| Formula | Space group | Case | Functional | Remark | Surface energy per unit area [J m⁻²] |
|---|---|---|---|---|---|
| TiNb4C4 | C2/m | (101) surface | DFT-r2SCAN | - | 2.12 |
| Mo₄TaSi₃(1 1 1) | I4/mcm, tetragonal | - | DFT-r2SCAN | - | 2.43 |
| full-Heusler BiTlLi₂(2 1 1) | - | - | r2SCAN+rVV10 | - | 0.53 |
| A15 V3Ir | Pm-3n | (210) surface | r2SCAN+rVV10 | - | 3.54 |
| ordered Sr₀.₅Ca₀.₅La₄Si₃O₁₃(0001) | P3, trigonal | - | DFT-r2SCAN | - | 0.93 |
| InPtMg(1 1 1) | F4̄3m, cubic | - | DFT-r2SCAN | - | 0.88 |
| PtZrSi(1 1 2) | Pnma, orthorhombic | - | DFT-PBEsol | - | 2.17 |
| Al₃Ga₂CuEr₃(101̄0) | P6̄2m, hexagonal | - | DFT-r2SCAN | - | 1.42 |
| Zr₄O(0001) | R3̄, rhombohedral | - | r2SCAN+rVV10 | - | 2.04 |
| HfTe₃ (hafnium tritelluride) | P2₁/m, monoclinic | (1 0 2) face | r2SCAN+D4 | perhaps lowered by a distortion | 0.24 |
| Be₃Ta(011̄2) | R3̄m, rhombohedral | - | DFT (LDA) | - | 3.08 |
| PrInO3 | Pnma | (100) surface | r2SCAN+rVV10 | - | 1.47 |
| AlMn₅(1 1 1) | P2/m, monoclinic | - | DFT-r2SCAN | - | 1.72 |
| BaCuSF (barium copper sulfur fluoride) | P4/nmm, tetragonal | (1 0 1) face | r2SCAN+rVV10 | - | 0.63 |
| L11 CuPt(0001) | R3̄m, rhombohedral | - | DFT-r2SCAN | - | 1.71 |
| ordered MgSnSb₁.₅P₀.₅(3 1 1̄) | C2, monoclinic | - | r2SCAN+rVV10 | - | 0.59 |